Simulation summary

[DD-PBE0 on HSE06 geometries] rutile GeO2 (space group P42/mnm), Zn on Ge's site, charge -1, spin 1/2, about D2h symmetry, nucleus: Ge with 6 O at 1.87 to 1.91 Å, 5.74 Å from the atom with the most spin, mean of 2 alike: quadrupole coupling eQVzz/h of ⁷³Ge = 18.3 MHz, net spin on the atom (in its Voronoi cell) = 0.000 electrons